Calculated properties

Within DD-PBE0 on HSE06 geometries, Cl on C's site next to Sc on Si's site in 4H-SiC [P63mc] (4H polytype, charge -1, spin 1/2, on the hexagonal site of C and the quasi-cubic site of Si, about C1 symmetry, nucleus: Cl with 2 Si at 2.14 to 2.38 Å and 1 Sc at 2.33 Å, part of the defect, 2.38 Å from the atom with the most spin) is found to have a ³⁵Cl quadrupole coupling constant of -19.7 MHz and an atomic spin population (Voronoi partitioning) of 0.026 electrons.
A defect pair of a Cl-for-O substitution and a F-for-O substitution in baddeleyite (zirconium dioxide) (charge +1, spin 1/2, on the O site with 3 Zr at a mean 2.09 Å and the O site with 3 Zr at a mean 2.09 Å, about C1 symmetry, nucleus: Cl with 3 Zr at 2.45 to 2.64 Å, 1 F at 2.61 Å and 3 O at 2.69 to 2.79 Å, part of the defect, 2.45 Å from the atom with the most spin) was studied in r²SCAN on HSE06 geometries, where its ³⁵Cl quadrupole coupling constant equals 10.1 MHz and its atomic spin population (Voronoi partitioning) equals 0.020 electrons.